First-principles data

- amorphous InGaZnO_x (In/Ga/Zn molar ratio 4/2/3), O atom (bonded to 1 In, 1 Ga and 2 Zn; 3.87 Å from the defect) at interstitial H (charge +1; as a hydroxyl; nearest metals Zn at 2.5 Å, Zn at 2.5 Å, In at 2.5 Å, Ga at 2.8 Å and Ga at 2.8 Å): DFT-r2SCAN (remark: not checked against measurements; a learned potential made the glass; without the cell's charged background, about 0.2 eV higher per unit of positive charge; with the core hole its sign may differ) initial-state chemical shift of the O 1s binding energy from its mean in the defect-free film 0.26 eV, defect-induced initial-state shift in the O 1s binding energy of the same atom 0.03 eV
- the aqueous reaction CH3C(O)OOH + Si(OH)3(CH3) → CH3COOH + Si(OH)3(OCH3), undissociated molecules at 1 mol/L in pure water, no explicit solvent: PBE0-D3(BJ)/SMD//B3LYP-D4 (remark: checked against only a few measurements) ΔG_rxn at 25 °C -321.0 kJ mol⁻¹
- monoclinic ZrO2, H–vacancy complex (H(i)–Vac(O)), defect charge +1, O site with CN = 3, C1 point symmetry: HSE06 at r2SCAN's lattice (remark: the H fills the vacancy) average H–Zr bond length over 3 bonds to the defect H 2.175 angstrom
- the gas-phase oxidative addition IrCl(CO)3 + H2O → IrH(OH)Cl(CO)3: CCSD(T)//ωB97X-D3(BJ) (remark: the same calculation in ωB97M-V missed its lab check on activation energies; its basis overbinds saddles with such heavy atoms, so the barrier is probably too low) H(TS) − H(separated reactants) at 298 K on the singlet (S = 0) surface 184.2 kJ mol⁻¹
- aqueous conversion of [VO(C3H2O4)(OH)(H2O)2] (distorted octahedral, singlet, ligand bound by 2 carboxyl O) to [VO2(C3H3O4)(H2O)] (trigonal bipyramidal, singlet, ligand bound by 2 carboxyl O, protonated at carboxyl O), balanced by liquid water; ligand, in any protonation state: malonate: ωB97M-V/SMD//B3LYP-D4 with no outer waters (remark: not checked against measurements) ΔG°(25 °C) -2.2 kJ mol⁻¹
- c-[C(CH(CH3)2)CHCHC(CH3)(O)CHCH]* → c-[C(CH(CH3)2)CHCC(CH3)(O)CHCH]* + H* on Ru(10-15): r2SCAN+rVV10//rev-vdW-DF2 (remark: the same calculation in rev-vdW-DF2 missed its lab check) E_a from the adsorbed reactant 0.58 eV
- Pb-doped polar orthorhombic Hf0.5Zr0.5O2 (Pca2₁) with Pb on 6.25% of cation sites and charge-compensating vacancies on 3.12% of O sites, zero stress, single Hf15Zr15Pb2O62 SQS, lowest-energy unconstrained switching path found, 32 f.u. reversed: HSE06 on r2SCAN+rVV10 geometries (remark: not checked against measurements) ferroelectric switching barrier 41.2 meV per formula unit
- Ge in Fd-3m, ordered alloy formed by replacing 1 out of every 8 Ge atoms with Si, electrically neutral P-43m cell of Ge7Si, tensile test along [111], fully relaxed apart from the imposed strain: DFT-r2SCAN (remark: not checked against measurements; earlier instabilities weren't tested) ideal tensile strength (first maximum of the true stress) 15.4 GPa, critical engineering strain ε_c at peak tensile stress 17.5 %, solute-induced relative change in the host's ideal strength in tension 5.5 %
- isolated neutral Zn–Cs atom pair, lowest-lying state found, classical elastic scattering, repulsive part of the interaction, vs. relative kinetic energy: scalar-relativistic ωB97M-V (remark: not checked against measurements) transport cross-section σ_tr at E = 100 eV 4.70 Å², transport cross-section σ_tr at E = 300 eV 2.92 Å², transport cross-section σ_tr at E = 1000 eV 1.64 Å², transport cross-section σ_tr at E = 3000 eV 0.860 Å²
- SiC in P63mc, interstitial sodium at the basal 90° Shockley partial with an carbon core, 4H polytype, Burgers vector 1/3⟨1-100⟩, line along ⟨11-20⟩, glide plane (0001), core structure: glide set, with the double-period reconstruction, one defect per 12.3 Å of line: HSE06 on r2SCAN geometries (remark: the same calculation in r2SCAN missed its lab check in Si) dislocation binding energy of the defect with charge +1, positive if attractive 2.01 eV
- gas-phase dissociative ionization e⁻ + Hf(NMe2)(OEt) → Hf(OEt)⁺ + NMe2 + 2 e⁻: PBE0-D3(BJ)//ωB97X-D3(BJ) (remark: not checked against measurements) reaction threshold energy from thermochemistry at 0 K 9.80 eV
- HfZrO4 in P21, Bi incorporated on the Zr sublattice (BiZr), alloy with an ordered atomic arrangement: DD-RSH-CAM (remark: this method missed its lab check) maximum stable charge state 1 e, lowest thermodynamically stable charge state -1 e
- AbC BcA-stacked parallel SnS2-on-ZrS2 heterobilayer, site letters run upward, cations lowercase and anions uppercase, layers constrained to equal in-plane lattice constants: r2SCAN+rVV10 (remark: not checked against measurements) stacking energy relative to AbC AbC 13.13 meV per unit cell, interlayer distance between facing atomic planes 3.110 angstrom, potential step ΔV (upper minus lower vacuum) -41.1 mV, in-plane rigid-layer mode frequency 15.1 cm-1, layer-breathing phonon frequency with the layers treated as rigid 35.1 cm-1, transferred electron density Δn (bottom layer → top layer) 1.18 ×10¹² cm⁻²
- reaction Co(Me-amd)2* → Co(CH3NC(CH3)NCH2)(Me-amd)* + H* on Al/Co-terminated CoAl(110), Me-amd: N,N'-dimethylacetamidinate: r2SCAN+rVV10//rev-vdW-DF2 (remark: the same calculation in rev-vdW-DF2 missed its lab check; may be bound too weakly, as this method favours another spin; the slab's lower magnetic state isn't used) E_a from the adsorbed reactant 0.59 eV, E_a,app (from the gas-phase reactant) -3.33 eV
- α-Al2O3 in R-3c, interstitial Ni, charge +2, 2 unpaired electrons, no free-carrier scattering, 1e20 defects/cm³: r2SCAN + T-matrix and Boltzmann transport (remark: this method missed its lab check on dopants that give free carriers; the defect's scattering is probably a little low; leaves out scattering by the defect's spin or reorientation) average phonon-defect relaxation rate 1/τ at 2 THz, force-constant change only 0.77 ns⁻¹, average phonon-defect relaxation rate 1/τ at 3 THz, force-constant change only 4.0 ns⁻¹, average phonon-defect relaxation rate 1/τ at 4 THz, force-constant change only 13 ns⁻¹, average phonon-defect relaxation rate 1/τ at 6 THz, force-constant change only 92 ns⁻¹, average phonon-defect relaxation rate 1/τ at 8 THz, force-constant change only 170 ns⁻¹, average phonon-defect relaxation rate 1/τ at 12 THz, force-constant change only 190 ns⁻¹
- InAs, F incorporated on the As sublattice (FAs), defect charge +2, F relaxes away from the ideal site: DFT-r2SCAN (remark: the host's gap nearly or wholly closes in this functional; rough, as a distortion around the defect is nearly unstable) spring constant for stretching between fluorine and each of the 2 closest indium atoms adjacent to it or to its initial position 2.8 eV/Å², longitudinal spring constant between fluorine and its 3rd through 4th nearest indium atoms among the neighbors of its relaxed and initial positions -0.4 eV/Å²
- *CH3N(C)CH2CHCH2 + *O → *CH3N(C)CH2CCH2 + *OH on Ni(111): optB88-vdW//rev-vdW-DF2 (remark: not checked against measurements) energy change of the surface reaction, each species adsorbed on its own 0.39 eV
- the aqueous equilibrium [BF2(OH)(H2O)] ⇌ [BF2(OH)2]⁻ + H⁺: r2SCAN-D4/SMD//B3LYP-D4 with 12 explicit outer waters (remark: the same calculation in ωB97M-V/SMD missed its lab check; the method's mean absolute error on like measurements is 2.6 log units) ionisation constant pKa at 25 °C 2.1
- clean (100) surface of TiN, reaction MeSH → CH3S* + H* (by C-H scission, with the H going to the surface's N; MeSH = methanethiol), simulation cell cross-section 1.16 nm²: r2SCAN+rVV10 d(H–N) of the new bond in the product 1.02 angstrom
- LaF3(0001), reaction La* + 3 F* + Ga(NMe2)3(g) → La vacancy + LaF2(NMe2)(g) + GaF(NMe2)2(g) at a top La atom (originally bonded to 9 F), 1.33 nm² cell: RPBE//r2SCAN+rVV10 (remark: r2SCAN+rVV10 missed its lab check on which materials etch) overall energy of reaction per atom etched 3.66 eV
- F-doped Σ7 (321)[-111] symmetric tilt grain boundary in bcc Mo, 0.93 nm² per solute atom: DFT-r2SCAN (remark: not checked against measurements) energy change on moving the solute from a substitutional site in bulk Mo to the free-surface site where cleavage leaves it -5.96 eV
- Si, C–Al complex (C(i)–Al(Si)), charge 0, spin 1/2, about C2v symmetry, nucleus: Si with 4 Si at 2.36 to 2.37 Å, 4.95 Å from the atom with the most spin, mean of 4 alike: DFT-HSE06 Voronoi atomic spin population ρ 0.001 electrons
- Cu (111), bare, reaction AlMe2(OiPr) → C5H12AlO* + H* (by C-H scission; AlMe2(OiPr) = isopropoxodimethylaluminium) at a full inhibitor layer of acetylacetone (enol) (bound by Hacac → C5H7O2* + ½ H2; 2.7 per nm²), simulation cell cross-section 1.48 nm²: optB88-vdW//r2SCAN+rVV10 (remark: not checked against measurements; the inhibitors move aside, over an unknown barrier) ΔE_TS (vs. separated reactants) 0.83 eV, barrier height measured from the adsorbed state 2.23 eV, ΔE_TS, inhibited minus uninhibited surface, each at its best site 1.26 eV, reaction energy from the separated reactants to the adsorbed products -0.99 eV
- W (110), bare, reaction Hf(NMe2)4 → C8H23HfN4* + H* (by C-H scission; Hf(NMe2)4 = tetrakis(dimethylamido)hafnium) at a full inhibitor layer of butanethiol (bound by BuSH → C4H9* + S* + ½ H2; 2.7 per nm²), less one molecule per cell,, simulation cell cross-section 1.48 nm²: optB88-vdW//r2SCAN+rVV10 (remark: not checked against measurements) reaction energy from the separated reactants to the adsorbed products -1.23 eV
- CuAl2 in I4/mcm, (211) surface, outer planes as cut: Al/Al/Al/Al at depths of 0.0/0.3/0.4/0.7 Å, axes: 6.0 × 6.0 × 4.9 Å: optB88-vdW//rev-vdW-DF2 (remark: not checked against measurements) work function Φ 4.31 eV
- unsupported 7-cation-layer HfO2 (001) slab cleaved from the tetragonal P42/nmc phase, bare slab, Miller indices for a 3.6 × 3.6 × 5.2 Å cell: one-shot HSE06 on r2SCAN+rVV10 orbitals and geometries (remark: not checked against measurements) surface formation energy (mean of both faces) 1.33 J/m^2, energy above the bulk monoclinic (P21/c) polymorph 458.2 meV per cation, E_rel of the parent crystal (reference: bulk monoclinic P21/c) 155.5 meV per cation
- N vacancy near the SiO2/Si3N4 interface, a-Si3N4 side, 1.1 Å from interface 2, site with 3 Si nearest neighbors: DFT-HSE06 (remark: one site in one model; the defect moves or rebonds away from this site; this method missed its lab check) (0/-1) charge transition level above the a-SiO2 VBM 5.01 eV, (0/-1) charge transition level below the CBM of amorphous SiO2 2.46 eV
- Br* on Si-terminated HfSi(210) (lattice constants b < c < a): rev-vdW-DF2 ΔZPVE on adsorption 0.02 eV, total net Bader charge summed over the adsorbate atoms -0.58 e, ΔΦ_ads at an area of 1.07 nm² per adsorbate 0.51 eV, largest harmonic frequency of the adsorbed species 183 cm-1
- bare RuAl (110) substrate, surface Ru atom (bonded to 6 Al and 4 Ru, and to Hf and I of the adsorbate; 0.1 Å above the adsorbate-free surface's top heavy atom; one of 2 alike) beside intact adsorbed HfI4, adsorption density 1.00 nm⁻²: r2SCAN ΔSCF on r2SCAN+rVV10 geometries (remark: its lab check passed, but had no case like this; partly dissociated, with a bond stretched by over 18%; its calibration, in a metal, may not carry over) Ru 3d5/2 BE (vs. E_F, one-point calibration to experiment) 279.02 eV
- gas-phase dissociative electron attachment e⁻ + SiHEt → SiH⁻ + C2H5: CCSD(T)//ωB97X-D3(BJ) (remark: not checked against measurements) reaction threshold energy from thermochemistry at 0 K 1.67 eV
- surface dissociation step AlF2* + * → AlF* + F* on Al/Ni-terminated NiAl(110): optB88-vdW//rev-vdW-DF2 (remark: this method puts whole depositions too far uphill) energy change of the surface reaction, each species adsorbed on its own 0.80 eV
- gaseous RhCp(CNMe), name: (cyclopentadienyl)(methyl isocyanide)rhodium: r2SCAN-D4//ωB97X-D3(BJ) (remark: the singlet is spin-contaminated, so the true gap may differ much; a ground state's spin is unsure) ΔE(triplet → singlet) excluding zero-point energy 0.08 eV